Simulation summary

* Li2V3O7 (Fmmm): r2SCAN meta-GGA maximum atom-resolved spin moment 1.080 μ_B